At the r2SCAN+D3(BJ) level, a sheet of PuI3 (Cmcm) (2 layers) shows a largest atomic spin magnetic moment of 4.936 μB.